Simulation summary

Q: What does ωB97M-V//ωB97X-D3(BJ) give for the gas-phase ion-pair formation e⁻ + SnF3Cl → SnF3⁺ + Cl⁻ + e⁻ (remark: not checked against measurements)?
A: The thermochemical threshold energy at 0 K is 10.11 eV.

Task: estimate the ωB97X-D3(BJ) result for gaseous MoHF4⁺ (singlet, rearranged, cation of: tetrafluorohydridomolybdenum) (remark: lacks the spin-orbit correction).
Answer: zero-point energy 0.491 eV, lowest harmonic wavenumber 26 cm-1 and highest harmonic wavenumber 3798 cm-1

Task: estimate the ωB97M-V//ωB97X-D3(BJ) result for gaseous InH3(SMe2) (name: (dimethyl sulfide)trihydridoindium) (remark: DFT may falsely share the charge between the ion's pieces).
Answer: change in the cation's energy on relaxing from the neutral's geometry (the cation is in loosely held pieces) -1.38 eV

Q: What does HISS give for O vacancy near the amorphous Hf0.5Zr0.5O2/amorphous SiO2 interface (interface 1, depth 2.7 Å into a-Hf0.5Zr0.5O2, CN(Hf) = 2, CN(Zr) = 1, Fermi energy at the a-Hf0.5Zr0.5O2 VBM, molecular O2 as reference) (remark: one site in one model; includes a wider rearrangement of the stack; not converged with the cell's size; a lower structure may be missing; not checked against measurements)?
A: The formation energy (charge +2) is -3.47 eV.

Q: What does detailed balance with unit sticking on rev-vdW-DF2 give for CH3NH2 adspecies on the Si termination of NbSi2(10-12) (remark: this method missed its lab check on binding energies; the surface itself rearranges)?
A: The log10 of the desorption rate constant in s⁻¹ (200 °C) is 6.8, the log10 of the desorption rate constant in s⁻¹ (300 °C) is 8.5 and the log10 of the desorption rate constant in s⁻¹ (400 °C) is 9.7.

Task: estimate the r2SCAN+rVV10 with PBEsol's Born charges and ε∞ result for perovskite-type SrSnO3 ((110)-oriented film under -2% biaxial strain, Pnma phase, pseudocubic axes with a ≤ b, single domain, constant strain, T = 0 K) (remark: not checked against measurements).
Answer: lowest principal static permittivity 13.4, middle principal static permittivity 13.4 and highest principal static permittivity 15.9

Task: estimate the transition-state theory on ωB97M-V//r2SCAN+rVV10 result for the etch step (*Si)2(*SiH)Si(OH) + HCl(g) → (*Si)(*SiH)SiCl(OH) + *SiH (HCl breaking the Si-Si back bond) on OH/H-terminated Si(100)-(2×1), one OH and one H per dimer, with the OH groups all on one side of the row (1.18 nm² slab cell) (remark: r2SCAN+rVV10 missed its lab check on barriers; a lower path may exist).
Answer: log10 of the rate of crossing the barrier in s⁻¹ (from the gas at 1 Torr, per free site, 25 °C) -27.6, log10 of the rate of crossing the barrier in s⁻¹ (from the gas at 1 Torr, per free site, 250 °C) -14.5, log10 of the rate of crossing the barrier in s⁻¹ (from the gas at 1 Torr, per free site, 600 °C) -7.4, log10 of the rate constant of crossing the barrier in s⁻¹ (from the adsorbed state, 25 °C) -24.7, log10 of the rate constant of crossing the barrier in s⁻¹ (from the adsorbed state, 250 °C) -8.5 and log10 of the rate constant of crossing the barrier in s⁻¹ (from the adsorbed state, 600 °C) 0.2

Task: estimate the r2SCAN result for a lithium interstitial (Li_{i}) in Ti2N (dititanium nitride) [P4_2/mnm] (remark: not checked against measurements).
Answer: solution energy (against bulk Li) 3.61 eV

Task: estimate the HSE06 (partly with r2SCAN force constants) + T-matrix and Boltzmann transport result for germanium on the arsenic site (Ge_{As}) in zinc-blende indium(III) arsenide [F-43m] (net charge -1 per defect, number density 1 x 10^20/cm^3, scattering by free charge carriers excluded) (remark: the same calculation in r2SCAN missed its lab check on dopants that give free carriers; the defect's scattering is probably a little low; the change in the bonds probably reaches beyond the atoms calculated).
Answer: reduction of the lattice thermal conductivity at 300 K 10 % and added thermal resistivity at 300 K 4.1 m K/kW

Task: estimate the LAK on r2SCAN geometries result for an O atom (bonded to 2 In and 1 Ga; 3.12 Å from the defect) at an O vacancy (charge +2; the missing O was bonded to 1 In, 1 Ga and 1 Zn; nearest metals Ga at 2.0 Å, Zn at 2.1 Å, In at 2.3 Å, Ga at 2.6 Å and Ga at 3.3 Å) in amorphous InGaZnO4 of low density (5.53 g/cm³) (remark: such values missed their lab check; a learned potential made the glass; includes a lasting rearrangement of the glass).
Answer: quadrupole coupling C_Q of ¹⁷O 4.95 MHz

Q: What does r2SCAN give for the SiO2/Si(001) system (at interface 2) (remark: one small model of the interface; the same calculation in HSE06 missed its lab check)?
A: The valence band offset (VBM of Si less that of amorphous SiO2) is 3.27 eV and the conduction band offset (CBM of amorphous SiO2 less that of Si) is 2.33 eV.

Task: estimate the rev-vdW-DF2 result for the C2H6/HfSi(210) adsorption system (Si-terminated surface, crystal axes chosen so that b < c < a) (remark: this method missed its lab check on binding energies).
Answer: harmonic free energy of adsorption at 10 Pa (200 °C) 0.63 eV, harmonic free energy of adsorption at 10 Pa (300 °C) 0.84 eV and harmonic free energy of adsorption at 10 Pa (400 °C) 1.04 eV

Task: estimate the LAK on r2SCAN geometries result for a Zn atom (neighbours O at 1.91, 1.92 and 1.95 Å; H at 1.66 Å; nearest metal Zn at 2.81 Å; 1.66 Å from the defect) at an O vacancy holding two H (charge 0; as two H on metals; the missing O was bonded to 2 Ga and 1 Zn; nearest metals Ga at 1.8 Å, Zn at 2.0 Å, Zn at 2.5 Å, Zn at 2.6 Å and Zn at 3.5 Å) in amorphous gallium-zinc oxide (1:2 Ga:Zn) (remark: such values missed their lab check; a learned potential made the glass; includes a lasting rearrangement of the glass).
Answer: quadrupole coupling C_Q of ⁶⁷Zn 14.0 MHz and field-gradient asymmetry η 0.36

Task: estimate the PBEsol result for the asymmetric 27.8° grain boundary (2 -8 7)/(-10 4 1) (Σ13) in bcc W (remark: not checked against measurements).
Answer: grain boundary energy 2.71 J/m²

Q: What does r2SCAN-D4/SMD//B3LYP-D4 give for Si–Ge bond breaking mediated by two HF in the SiGe model compound Si(GeH3)(OH)2-GeH3 in water (microsolvated by 3 additional H2O, c(preassociated etchant) = 1 mol/L, associative path) (remark: this method missed its lab check; ωB97M-V's barriers for Ge and SiGe are far above those from measured etch rates)?
A: The Gibbs energy barrier at 25 °C (largest rise from the reactants or any minimum reached first) is 58.6 kJ/mol and the log10 of the Eyring rate per bond in s⁻¹ (25 °C, 1 mol/L of preassociated etchant) is 2.5.

Q: What does PBEsol (partly with r2SCAN force constants) + T-matrix and Boltzmann transport give for boron on the gallium site (B_{Ga}) in corundum-type gallia (neutral, B relaxed off-center, defect concentration 1 × 10²⁰ cm⁻³, directionally averaged) (remark: the same calculation in r2SCAN missed its lab check; the change in the bonds probably reaches beyond the atoms calculated)?
A: The lattice thermal conductivity at 200 K is 20.2 W/(m K), the lattice thermal conductivity at 400 K is 9.68 W/(m K) and the lattice thermal conductivity at 600 K is 6.57 W/(m K).

Q: What does harmonic transition-state theory on rev-vdW-DF2 give for the reaction Cu(dmap)* + H* → Cu* + Hdmap* on Al-terminated θ-CuAl2(001) (Hdmap: 1-dimethylamino-2-propanol, dmap: 1-dimethylamino-2-propoxide) (remark: this method missed its lab check on barriers; the saddle is only one stage's, and another may be higher; DFT didn't follow the whole path)?
A: The log10 of the forward rate constant in s⁻¹ (200 °C, per site at unit coverages) is -4.6, the log10 of the forward rate constant in s⁻¹ (300 °C, per site at unit coverages) is -1.4 and the log10 of the forward rate constant in s⁻¹ (400 °C, per site at unit coverages) is 0.8.

Task: estimate the transition-state theory on r2SCAN+rVV10 with RPBE's prefactor result for Hf_1 on Co(0001) (remark: this method missed its lab check on barriers; only a scale, as the barrier is under 3 kT).
Answer: rate per path of hopping in the easiest direction (400 °C) 9.4e+10 s⁻¹

Q: What does r2SCAN+rVV10 give for vacancy-compensated P21/c ZrO2 with 6.25 cation% La and 1.56% of the O sites empty (dopants filling adjacent cation layers in sequence, layer normal along c of the polar phase) (Zr30La2O63 supercell, zero stress) (remark: not checked against measurements)?
A: The energy relative to the polar Pca21 phase is -6.0 meV per formula unit.

Q: What does transition-state theory on optB88-vdW//r2SCAN+rVV10 give for the reaction O-[C3H9Si]* + Mo(MeCp)(CO)2(NO) → O-Mo(CO)2(NO)* + [C3H9Si]MeCp (Mo(MeCp)(CO)2(NO) = dicarbonyl(methylcyclopentadienyl)(nitrosyl)molybdenum) at a full inhibitor layer of (dimethylamino)trimethylsilane (bound by SiMe3(NMe2) + H* → SiC3H9* + C2H7N; 2.7 per nm²) on amorphous Al2O3 with 7.2 OH per 100 Å² of surface (in-plane cell area 1.11 nm², pressure of the gas 10 Pa) (remark: not checked against measurements; one patch of a glass that a learned potential made; the slab has a lower form; with estimated vibrations)?
A: The log10 of the rate constant of the reaction from the adsorbed state in s⁻¹ (250 °C) is -20.1.

Task: estimate the TASK on r2SCAN geometries result for Ge (Fd-3m) with Ga on 0.781% of the Ge sites (3.4×10²⁰ cm⁻³) (periodic array of neutral dopants, at the undoped r2SCAN lattice, no spin-orbit coupling, conduction band edge taken at L) (remark: the same calculation in HSE06 missed its lab check).
Answer: rise of the absorption edge (undoped host with as many holes in jellium) 0.454 eV, optical effective mass (undoped host with as many holes in jellium) 0.249 m_e and unscreened plasma energy (undoped host with as many holes in jellium) 1.37 eV

Task: estimate the r2SCAN+rVV10//rev-vdW-DF2 result for the reaction Ni(EtCp)2* → Ni(cyclo[C(CHCH3)CHCHCHCH])(EtCp)* + H* on Ni-terminated δ-Ni2Si(100) (axes b < a < c) (remark: the same calculation in rev-vdW-DF2 missed its lab check).
Answer: activation barrier from the adsorbed reactant 0.62 eV and energy of the transition state relative to the gas-phase reactant -1.39 eV

Q: What does HSE06 give for lithium on the zirconium site (Li_{Zr}) in polar orthorhombic zirconium oxide (chemical potentials referenced to the elemental phases) (remark: a hybrid suits this metal reservoir poorly; not checked against measurements)?
A: The formation energy with Fermi level in mid gap is 6.89 eV, the most stable charge with Fermi level in mid gap is -3 e, the formation energy with Fermi level at valence band top (charge +1) is 9.46 eV, the formation energy with Fermi level at valence band top (charge 0) is 10.51 eV, the formation energy with Fermi level at valence band top (charge -1) is 11.72 eV and the formation energy with Fermi level at valence band top (charge -3) is 15.18 eV.

Task: estimate the r2SCAN result for an O atom (bonded to 1 Ga and 3 Zn; 3.02 Å from the defect) at interstitial H (charge -1; as H on metal; nearest metals Zn at 1.6 Å, Zn at 1.7 Å, Zn at 3.2 Å, Zn at 3.2 Å and Zn at 3.2 Å) in amorphous gallium-zinc oxide (1:5 Ga:Zn) (remark: not checked against measurements; a learned potential made the glass; usually not the lowest form at this charge; without the cell's charged background, about 0.2 eV higher per unit of positive charge; with the core hole its sign may differ).
Answer: initial-state O 1s binding-energy shift (relative to its element's mean in the defect-free film) 0.37 eV and initial-state O 1s binding-energy shift (relative to the same atom without the defect) -0.08 eV

Q: What does rev-vdW-DF2//r2SCAN+rVV10 give for the reaction Ru(dmbd)(CO)3 → Ru(dmbd)(CO)2* + CO* (Ru(dmbd)(CO)3 = tricarbonyl(2,3-dimethylbutadiene)ruthenium) at a full inhibitor layer of 3-hexyne (bound by hexyne → C6H9* + ½ H2; 2.7 per nm²) on bare Cu(111) (1.48 nm² cell) (remark: not checked against measurements)?
A: The transition-state energy (relative to the separated reactants) is 1.35 eV, the activation barrier (from the adsorbed state) is 1.88 eV and the reaction energy (from the separated reactants to the adsorbed products) is 0.42 eV.

Q: What does r2SCAN + spin-orbit coupling + Boltzmann transport with a constant relaxation time give for Mg2Ru5B4 [Pbam] (r2SCAN structure, axes c < a < b) (remark: the same calculation in r2SCAN missed its lab check on Hall coefficients for a constant mean free path; a component's sign depends on the scattering that is assumed; so anisotropic that a polycrystal's value can lie far from the mean)?
A: The ordinary weak-field Hall coefficient at 295 K (negative if electron-like) (field along a) is 4.10 ×10⁻¹⁰ m³/C, the ordinary weak-field Hall coefficient at 295 K (negative if electron-like) (field along b) is 5.00 ×10⁻¹⁰ m³/C, the ordinary weak-field Hall coefficient at 295 K (negative if electron-like) (field along c) is 0.101 ×10⁻¹⁰ m³/C and the ordinary weak-field Hall coefficient at 295 K (negative if electron-like) (averaged over directions) is 3.07 ×10⁻¹⁰ m³/C.

Q: What does r2SCAN give for interstitial H in amorphous In-Ga-Zn-O with an In:Ga:Zn atomic ratio of 1:1:4 (in charge state -1, bonded as H–O(Ga)(Zn)2 with O–Ga 1.92 Å and O–Zn 2.11, 2.19 Å, next O 1.9 Å from H) (remark: a learned potential made the glass; this method's wavenumbers just missed their lab check)?
A: The harmonic O-H stretch wavenumber is 3315 cm-1, the O-H bond length is 0.987 Å and the Bader charge of H is 0.62 e.

Task: estimate the rev-vdW-DF2 result for interstitial Fe inside the layer in free-standing monolayer 2H-WSe2.
Answer: most stable charge with Fermi level in mid gap 0.00 e

Q: What does B3LYP-D4/C-PCM with 12 explicit outer waters give for aqueous [Ca(C6H4O2)(H2O)6] (capped octahedral, singlet, ligand bound by 1 phenolic O; ligand, in any protonation state: catecholate)?
A: The mean bond length from Ca to the ligand's phenolic O is 2.326 Å, the mean bond length from Ca to water is 2.452 Å, the number of hydrogen bonds donated to the outer waters is 7 and the number of hydrogen bonds accepted from the outer waters is 5.

Q: What does r2SCAN+rVV10 give for an antiparallel bilayer of ZrSe2 in AbC AcB stacking (under a vertical pressure of 1 GPa, sites lettered from the bottom, anions in capitals) (remark: not checked against measurements)?
A: The interlayer spacing between the facing atomic planes is 3.025 Å, the electrostatic potential step (vacuum above minus below) is 73.6 mV, the interlayer shear mode of rigid layers is 16.0 cm-1, the interlayer breathing mode of rigid layers is 37.9 cm-1, the mean electrostatic potential at the upper layer's atoms minus the lower's is 60.8 mV and the electron transfer from the lower layer to the upper is -1.76 ×10¹² cm⁻².

Task: estimate the PBE0-D3(BJ)//ωB97X-D3(BJ) result for the gas-phase ion-pair dissociation e⁻ + NiCl(OH) → Ni(OH)⁺ + Cl⁻ + e⁻ (remark: not checked against measurements).
Answer: thermochemical threshold energy at 0 K 9.04 eV

Q: What does CCSD(T)//ωB97X-D3(BJ) give for gaseous CoMe(CO)2 (name: dicarbonyl(methyl)cobalt) (remark: not checked against measurements; a ground state's spin is unsure; spin-contaminated)?
A: The adiabatic ionization energy is 7.51 eV.